* Bi/Ag(111) (single adatom, B step, triangular microfacet): transition-state theory on RPBE with r2SCAN+rVV10's prefactor (remark: the same calculation in r2SCAN+rVV10 missed its lab check on barriers; only a scale, as the barrier is under 3 kT) single-path rate of terrace migration by hopping at 25 °C 4.2e+11 s⁻¹, single-path rate of terrace migration by hopping at 100 °C 5.2e+11 s⁻¹, single-path rate of terrace migration by hopping at 250 °C 6.6e+11 s⁻¹, single-path rate of terrace migration by hopping at 400 °C 7.6e+11 s⁻¹
* clean InP(110) surface with an adsorbed Rh_3 cluster, lowest form found, including any reaction with the surface: r2SCAN+rVV10 (remark: this method missed its lab check; an atom lies within the surface; it reacts with the surface, and a lower structure may well be missing) average adatom–adatom binding energy per atom of the cluster, isolated-adatom reference (positive = attractive) 0.73 eV, E/atom above the bulk metal 0.25 eV
* fluorinated anatase TiO2(101), with 5.2 terminal F and 5.2 bridging F per nm², surface F atom (bonded to Si of the adsorbate; 1.3 Å above the adsorbate-free surface's top heavy atom) beside reacted SiH2I2 (split into FH2ISi (with F from the slab, with no bond to the surface) and I (on Ti)), coverage 0.86 per nm²: PBEsol ΔSCF on r2SCAN+rVV10 geometries (remark: its lab check passed, but had no case like this; other products may be lower) F 1s core-level binding energy (CLBE, from the surface's pre-adsorption vacuum level, aligned to one measured peak) 692.10 eV
* monoclinic hafnium(IV) oxide, pair made of substitutional Al on the Hf site and a Cu interstitial (Al_Hf–Cu_i), charge +1, spin 1/2, about C1 symmetry, nucleus: O with 1 Cu at 1.95 Å and 3 Hf at 2.14 to 2.23 Å, 1.95 Å from the atom with the most spin: HSE smallest-magnitude principal value of the ¹⁷O hyperfine tensor -23.6 MHz, intermediate-magnitude principal value of the ¹⁷O hyperfine tensor -23.7 MHz, ¹⁷O principal hyperfine coupling constant (largest in magnitude) -68.7 MHz, A_iso^core(¹⁷O) 11.8 MHz